First-principles data

Task: estimate the r2SCAN+rVV10 result for cubic Mn$_{4}$BaSb$_{12}$ (space group Im$\bar{3}$).
Answer: electrons per atom (filled shells, Sb 5p) 3.5 and band centre from the Fermi level (filled shells, Sb 5p) -3.23 eV

Task: estimate the r2SCAN result for trigonal Cm$_{2}$CF$_{2}$ (space group P$\bar{3}$m1).
Answer: electrons per atom (filled shells, F 2p) 5.5 and band centre from the valence band top (filled shells, F 2p) -6.55 eV

Q: What does r2SCAN give for Zn3Ga3Sn (space group P63/mmc)?
A: The electrons per atom (filled shells, Sn 5s) is 1.8, the band centre from the Fermi level (filled shells, Sn 5s) is -7.11 eV, the electrons per atom (filled shells, Sn 5p) is 3.1 and the band centre from the Fermi level (filled shells, Sn 5p) is -3.33 eV.

Q: What does r2SCAN give for tetragonal CuFe$_{2}$MnN (space group P4/mmm)?
A: The electrons per atom (filled shells, N 2p) is 4.4 and the band centre from the Fermi level (filled shells, N 2p) is -6.67 eV.